HSE06 with spin–orbit coupling predicts that holes in the valence band of Hf2InPt2Sb (I-42d) has a thermoelectric power (TEP) at 300 K with doping of 1e+18 per cubic centimetre of 526 uV/K, a thermoelectric power (TEP) at 300 K with doping of 1e+19 per cubic centimetre of 329 uV/K, a thermoelectric power (TEP) at 300 K with doping of 1e+20 per cubic centimetre of 149 uV/K and a thermoelectric power (TEP) at 300 K with doping of 1e+21 per cubic centimetre of 41 uV/K.